amorphous HfO2 bearing 6.7 fluorine atoms per square nanometer, As atom (bonded to 3 H, and to Hf of the surface) of intact adsorbed AsH3, coverage 0.84 × 10¹⁴ cm⁻²; PBEsol ΔSCF on r²SCAN+rVV10 geometries (remark: its lab check passed, but had no case like this; one small patch, and a learned potential made the glass; the surface is metastable, as it has a lower form; its calibration, in a metal, may not carry over; a bond of the surface opens); As 3d5/2 binding energy (referenced to the vacuum level of the adsorbate-free surface, calibrated to one measured line) 48.94 eV